DFT results

GGA-PBEsol gives Fe5Ge2 (Ibam) (-1% biaxial strain in the (001) plane) a computed energy gap of 0.00 eV. GGA-PBEsol gives Al6RhNiW4 (P-3m1) a computed energy gap of 0.00 eV. HSEsol gives Hf4CrCN4 (I4mm) a computed energy gap of 0.00 eV. GGA-PBEsol predicts that In3Ga4NAs6 (Cm) has a computed energy gap of 0.00 eV. AM05 predicts that Mo2Ru (I4/mmm) has a computed energy gap of 0.00 eV. HSE06+D3 predicts that Kr (Fm-3m) (at 3 GPa) has a computed energy gap of 8.94 eV. When Kr (solid, Fm-3m) at ambient pressure is measured, the band gap is 11.61 eV. HSE06+D3(BJ) gives CdLiCl3 (C2/m) a computed energy gap of 4.86 eV. HSE gives Sn4NiPd2 (R-3m) (uniaxially strained by +4.5% along [1-100]) a computed energy gap of 0.00 eV. r²SCAN predicts that BaCaSnAs2 (Cmc21) has a computed energy gap of 0.75 eV. HSE06@PBE predicts that Zn4S2SeTe (P3m1) (+2% uniaxial strain along [0001]) has a computed energy gap of 0.94 eV. r²SCAN predicts that Pd9MnTa2 (P4/mmm) has a computed energy gap of 0.00 eV. vdW-DF-cx predicts that Sn3GaAu2Ca2 (Cm) (pressurized to 0.5 GPa) has a computed energy gap of 0.00 eV.